First-principles data

CdAl (P-3m1) / r2SCAN+rVV10 / modulus of rigidity: 25 GPa / E: 67 GPa